optB88-vdW//rev-vdW-DF2 run on adsorbed NH2NH on the iridium (211) surface already bearing 1.6 methylcyclopentadienyl groups per square nanometer, slab area 1.82 × 10⁻¹⁴ cm² per cell (remark: the same calculation in rev-vdW-DF2 missed its lab check on clean surfaces) finished: formation energy ΔEf with respect to gaseous NH3 and H2 = 0.35 eV
r²SCAN run on interstitial F in a non-crystalline In-Ga-Zn mixed oxide (In:Ga:Zn = 1:1:4 by moles of metal), at a site where it rests at charge -1 as a fluoride ion, with F bonded to Zn at 2.10 Å, Zn at 2.19 Å, Zn at 2.24 Å, In at 2.49 Å, Fermi level at the conduction band minimum, against ½F2 (remark: a learned potential made the glass; not checked against measurements; one site in one model; may include the glass's own relaxation; includes a lasting rearrangement of the glass) finished: defect formation energy, q = -1 = -3.50 eV
HSE06 run on substitutional F at the O site in a-InGaZnO with In:Ga:Zn = 1:3:2, averaged over sites, Fermi level at EC, chemical potentials from ½F2 and ½O2 (remark: a learned potential made the glass; not checked against measurements) finished: defect formation energy, q = +1 = -0.28 eV
r²SCAN+rVV10//rev-vdW-DF2 run on Mo(CH3C(CH2)(CH3)N)((CH3)3CN) adsorbed on Mo/Si-terminated tetragonal MoSi2(110) (remark: the same calculation in rev-vdW-DF2 missed its lab check) finished: formation energy (reference phases: Mo(s), CH4(g), NH3(g), H2(g)) = 5.47 eV
r²SCAN+rVV10//rev-vdW-DF2 run on Rh(CH2CHCH2)(CH2CHCH) on Al/Rh-terminated RhAl(110) in the presence of preadsorbed iodine (3.0 × 10¹⁴ atoms/cm²), slab area 1.01 × 10⁻¹⁴ cm² per cell (remark: the same calculation in rev-vdW-DF2 missed its lab check on clean surfaces) finished: formation energy with Rh(s), CH4(g) and H2(g) as reference states = 5.81 eV, change in E_ads with respect to the pristine surface (positive = less strongly bound) = 0.31 eV
r²SCAN+rVV10//rev-vdW-DF2 run on MoCp(NO) adsorbed on Mo(111) (remark: the same calculation in rev-vdW-DF2 missed its lab check; some starts fell apart, so it may be short-lived) finished: ΔE_form, energy zero set by solid Mo and CH4, NH3, H2O and H2 gases = 5.33 eV
rev-vdW-DF2 run on H/CoSi2(111) (adatom, Si-terminated surface, preadsorbed N at 5.4 nm⁻²), slab area 1.12 × 10⁻¹⁴ cm² per cell (remark: this method missed its lab check on clean surfaces; the surface itself rearranges; the layer rearranges into a lower form than its reference; may include a further rebuilding of the surface; the layer is metastable) finished: E_f [reference species: H2(g)] = -0.21 eV, change in E_ads with respect to the pristine surface (positive = less strongly bound) = 0.14 eV
RPBE//rev-vdW-DF2 run on C2H5 adsorbed on Al/Cu-terminated θ-CuAl2(101) (remark: the same calculation in rev-vdW-DF2 missed its lab check) finished: formation energy ΔEf with respect to gaseous CH4 and H2 = 1.50 eV
HISS run on a Si vacancy near the interface of SiO2 on 4H-SiC(11-20), 2.3 Å into the 4H-SiC from interface 1, at a site bonded to 4 C, Fermi level at the VBM of 4H-SiC, against Si (remark: one site in one model; not checked against measurements) finished: formation energy (q = -2) = 13.00 eV, formation energy (q = -3) = 16.62 eV
rev-vdW-DF2 run on CH2NH2/Pt(111) (remark: this method missed its lab check) finished: reaction energy to form it from the gases CH4, NH3 and H2 = 0.00 eV
HISS run on interstitial O near the interfaces of Hf0.5Zr0.5O2 over SiO2 on Si(001), 0.3 Å into the amorphous Hf0.5Zr0.5O2 from interface 2, the first interface of SiO2 with Hf0.5Zr0.5O2, bonded to 1 Hf + 1 O + 1 Zr at charge 0, bonded to 1 Si + 1 Zr at charge -2, Fermi level at the VBM of Si, against O2 molecules (remark: one site in one model; not checked against measurements) finished: formation energy (q = 0) = 1.28 eV
HISS run on O_i point defect near the interface of a-HfO2 on a-InGa3Zn2O8, 2.5 Å into the amorphous HfO2 from interface 1, bonded to 2 Hf + 1 O at charge +2, bonded to 3 Hf + 1 Zn at charge -2, Fermi level at the VBM of amorphous InGa3Zn2O8, against O2 molecules (remark: one site in one model; includes a wider rearrangement of the stack; the defect moves or rebonds away from this site; not checked against measurements) finished: formation energy (q = -2) = 6.82 eV